[r²SCAN] Nb15Ru (#221): volume-specific absorption cross-section σ_abs/V of a small sphere in H₂O (400–700 nm) = 12 μm²/μm³, volume-specific absorption cross-section σ_abs/V of a small sphere in H₂O (700–1350 nm) = 4.1 μm²/μm³
[r²SCAN] LaAu2GaGe (#129): volume-specific absorption cross-section σ_abs/V of a small sphere in H₂O (400–700 nm) = 17 μm²/μm³, volume-specific absorption cross-section σ_abs/V of a small sphere in H₂O (700–1350 nm) = 7.3 μm²/μm³
[r²SCAN] Y4CTe2S (#10): volume-specific absorption cross-section σ_abs/V of a small sphere in H₂O (400–700 nm) = 14 μm²/μm³, volume-specific absorption cross-section σ_abs/V of a small sphere in H₂O (700–1350 nm) = 9.2 μm²/μm³
[r²SCAN] Sc2AgSn (#225): volume-specific absorption cross-section σ_abs/V of a small sphere in H₂O (400–700 nm) = 17 μm²/μm³, volume-specific absorption cross-section σ_abs/V of a small sphere in H₂O (700–1350 nm) = 5.3 μm²/μm³
[r²SCAN] V16SiC4 (#12): volume-specific absorption cross-section σ_abs/V of a small sphere in H₂O (400–700 nm) = 11 μm²/μm³, volume-specific absorption cross-section σ_abs/V of a small sphere in H₂O (700–1350 nm) = 3.7 μm²/μm³
[r2SCAN+rVV10] CaAg3Te3 (#148): volume-specific absorption cross-section σ_abs/V of a small sphere in H₂O (400–700 nm) = 0.77 μm²/μm³, volume-specific absorption cross-section σ_abs/V of a small sphere in H₂O (700–1350 nm) = 18 μm²/μm³
[r²SCAN] Ba2Au3As (#69): volume-specific absorption cross-section σ_abs/V of a small sphere in H₂O (400–700 nm) = 21 μm²/μm³, volume-specific absorption cross-section σ_abs/V of a small sphere in H₂O (700–1350 nm) = 5.1 μm²/μm³
[r²SCAN] Y3Pd20Ge6 (Fm-3m): volume-specific absorption cross-section σ_abs/V of a small sphere in H₂O (400–700 nm) = 19 μm²/μm³, volume-specific absorption cross-section σ_abs/V of a small sphere in H₂O (700–1350 nm) = 5.0 μm²/μm³
[r²SCAN] La3PdZn (C2/m): volume-specific absorption cross-section σ_abs/V of a small sphere in H₂O (400–700 nm) = 19 μm²/μm³, volume-specific absorption cross-section σ_abs/V of a small sphere in H₂O (700–1350 nm) = 4.1 μm²/μm³
[r²SCAN] BaLa3Mg4 (#47): volume-specific absorption cross-section σ_abs/V of a small sphere in H₂O (400–700 nm) = 23 μm²/μm³, volume-specific absorption cross-section σ_abs/V of a small sphere in H₂O (700–1350 nm) = 5.9 μm²/μm³
[r²SCAN] TiRh3Zn2 (Cmmm): volume-specific absorption cross-section σ_abs/V of a small sphere in H₂O (400–700 nm) = 9.4 μm²/μm³, volume-specific absorption cross-section σ_abs/V of a small sphere in H₂O (700–1350 nm) = 5.0 μm²/μm³
[r²SCAN] Sr3ScIn4 (#123): volume-specific absorption cross-section σ_abs/V of a small sphere in H₂O (400–700 nm) = 25 μm²/μm³, volume-specific absorption cross-section σ_abs/V of a small sphere in H₂O (700–1350 nm) = 6.8 μm²/μm³